TaTiBa<sub>2</sub>O<sub>6</sub> (P4/mmm); r²SCAN+D3(BJ); cell volume per atom: 13.2 Å³/atom
AgLi<sub>3</sub>Sr<sub>3</sub>BaAs<sub>4</sub> (Cm); HSE06; theoretical bandgap: 1.40 eV
RuW<sub>3</sub> (Pm-3n); PBEsol; E<sub>form</sub>: 0.09 eV/atom
Cd<sub>5</sub>CoLa (P4/mmm), keeping the LaCoIn<sub>5</sub> lattice; PBEsol; average distance from each atom to its closest neighbor: 2.851 Å; average distance from the Cd site to its first coordination shell: 3.008 Å